Calculated properties

rev-vdW-DF2 run on CHCHCCCH adsorbed on NiSi(111) exposing both Ni and Si atoms finished: net Bader charge of the adsorbate = -3.16 e, change in work function due to adsorption of one adsorbate per 1.16 nm² = -0.43 eV, upper end of the adsorbate's harmonic vibrational spectrum = 3046 1/cm
HSE06 ΔSCF on r2SCAN geometries run on α-quartz SiO2 (P3221), Ge on Si's site next to Mg on Si's site, charge -2, atom: O with 1 Ge at 1.68 Å and 1 Mg at 1.92 Å, 1.7 Å from the defect (remark: such values missed their lab check) finished: O 1s core-electron binding energy shift (ΔCEBE) relative to the pristine lattice = -4.15 eV
RPBE//rev-vdW-DF2 run on elementary step cyclo[C(CH(CH2)2)CCHC(CH3)(O)CCH]* -> cyclo[C(CH(CH)(CH2))CCHC(CH3)(O)CCH]* + H* on the Ru(10-15) surface (remark: not checked against measurements) finished: ΔrE for separately adsorbed species = -0.38 eV
HSE06 (relaxed in HSE06) run on H interstitial in amorphous Ga2O3 (remark: a learned potential made the glass; not checked against measurements; in r2SCAN it would probably ionise first at some sites) finished: standard deviation over sites of the lowest single-hop migration barrier for H moving between metal atoms, charge state -1 = 0.46 eV
DFT (r2SCAN) run on amorphous indium-zinc oxide (5:1 In:Zn), O atom (bonded to 4 In; 3.40 Å from the defect) at an O vacancy holding one H (charge +1; as H on metal; the missing O was bonded to 4 In; nearest metals In at 2.2 Å, In at 2.3 Å, In at 2.5 Å, In at 2.7 Å and Zn at 2.9 Å) (remark: such values missed their lab check; a learned potential made the glass; the sign means little, as η is near 1) finished: nuclear quadrupole coupling constant C_Q of ¹⁷O = -2.93 MHz, electric field gradient asymmetry parameter = 0.93
ωB97M-V//ωB97X-D3(BJ) run on gaseous SiHFBr2, name: dibromofluorosilane finished: energy change on structural relaxation of the cation after vertical ionization = -0.57 eV
rev-vdW-DF2//r2SCAN+rVV10 run on otherwise Cl-covered Si(001)-2×1, reaction Si(SiH3)4(g) → Si(SiH3)3* + SiH3* (dissociative adsorption) at the two atoms of one dimer (bare Si and bare Si), 2.36 nm² cell (remark: not checked against measurements) finished: reactant adsorption energy (negative if bound) = -1.20 eV, ΔE_rxn (separated reactants → product) = -1.90 eV
DFT (PBEsol) run on wurtzite GaN doped with 33.3% Er on the cation sites, stress-free, one quasi-random Ga32Er16N48 cell, uniform polarization reversal through the layered hexagonal structure (remark: the same calculation in r2SCAN+rVV10 missed its lab check; real films switch at far lower fields) finished: intrinsic coercive field from max. dE/dP along the path, forward switching = 21.0 MV/cm, theoretical intrinsic coercivity from the steepest slope of the polarization-reversal path, backward = 21.2 MV/cm
scalar-relativistic LDA run on isolated system of one neutral manganese atom and one neutral tellurium atom, lowest electronic state found, classical scattering by the repulsive part of the potential, by centre-of-mass energy (remark: not checked against measurements) finished: cross section for momentum transfer at an energy of 100 eV = 4.48 Å², cross section for momentum transfer at an energy of 300 eV = 2.81 Å², cross section for momentum transfer at an energy of 1000 eV = 1.48 Å², cross section for momentum transfer at an energy of 3000 eV = 0.780 Å²
transition-state theory on r2SCAN+rVV10 (no better than guessing on published processes) run on bare Ru(0001) versus methylated amorphous SiO2 (SiOCH model) with 2.8 Si-CH3 per nm² and 1.4 OH per nm², initial uptake of RuO4 after the inhibitor butylamine (100 Pa; a layer with a one-molecule gap in each cell wherever it stays), precursor at 10 Pa (remark: this method missed its lab check on sticking probabilities; first steps on ideal surfaces, not a film's selectivity; one patch of a glass that a learned potential made; the slab may have a lower form; this approach missed its lab check on selectivity; uptake on Ru(0001) may be too high; uptake on SiOCH may be too low) finished: log10 of the uptake selectivity for Ru(0001) over SiOCH (ratio of rates) at 150 °C = 13.2, log10 of the uptake selectivity for Ru(0001) over SiOCH (ratio of rates) at 250 °C = 11.5, log10 of the uptake selectivity for Ru(0001) over SiOCH (ratio of rates) at 350 °C = 10.2
LAK on r2SCAN geometries run on amorphous In-Ga-Zn-O (In:Ga:Zn = 1:3:2), In atom (neighbours O at 2.08, 2.17, 2.21, 2.23, 2.28 and 2.37 Å; nearest metal Zn at 3.11 Å; 6.29 Å from the defect) at an O vacancy holding one H (charge 0; as H on metal; the missing O was bonded to 3 Ga; nearest metals Ga at 1.9 Å, Ga at 1.9 Å, Ga at 2.5 Å, Ga at 3.3 Å and Ga at 3.3 Å) (remark: a learned potential made the glass; this form is never the stable one in HSE06) finished: spin-up minus spin-down s-electron count in the atomic PAW sphere = 0.002 electrons, p-projected spin density integrated over the atomic PAW sphere = 0.000 electrons, local d spin magnetization in the PAW sphere = 0.000 electrons
ωB97M-V//ωB97X-D3(BJ) run on gas-phase dissociative electron attachment e⁻ + SiF3(dmae) → SiF2(dmae) + F⁻, dmae: 2-dimethylaminoethoxo (remark: not checked against measurements) finished: minimum energy thermochemically required for the reaction at 0 K = 3.56 eV
PBE0-D3(BJ) run on gas-phase reaction InH(NMe2)2 → In(NMe2)2 + H (remark: not checked against measurements) finished: BDE at 298 K = 274.7 kJ mol⁻¹, ΔS_rxn at 298 K and 1 bar = 112 J/(mol K)
RPBE on rescaled rev-vdW-DF2 geometries run on substitutional Sb on the Si site 3.1 Å below the Ni-terminated δ-Ni2Si(100) surface, axes b < a < c (remark: the same calculation in rev-vdW-DF2 missed its lab check on pure metals) finished: E_segr from a like site at 3.5 Å depth to this site (negative if exothermic) = -0.01 eV
RPBE + dilute-defect thermodynamics run on AuAl (P21/m), Al on Au's site, the 2e Au site whose nearest neighbor is Al at 2.59 Å, cell with β = 92° (remark: not checked against measurements) finished: low-temperature effective formation energy at exact stoichiometry = 0.71 eV
DFT (r2SCAN) run on sinoite (Si2ON2), Mn_Si finished: Mn local moment for q = -1 (PAW sphere) = 3.55 μ_B, Mn local moment for q = -2 (PAW sphere) = 4.32 μ_B